DFT results

Q: What does r²SCAN+U give for BaCr(PO4)2 (C2/m)?
A: The stiffness coefficient c11 is 113 GPa, the stiffness coefficient c12 is 57.5 GPa, the stiffness coefficient c13 is 24.1 GPa, the stiffness coefficient c22 is 227 GPa, the stiffness coefficient c23 is 60.6 GPa and the stiffness coefficient c33 is 129 GPa.

Task: estimate the r²SCAN+U result for BaSr3Co4O12 (P1, triclinic).
Answer: stiffness coefficient c24 -0.7 GPa, stiffness coefficient c25 -3.5 GPa, stiffness coefficient c26 0.8 GPa, stiffness coefficient c34 0.3 GPa, stiffness coefficient c35 0.4 GPa and stiffness coefficient c36 -0.3 GPa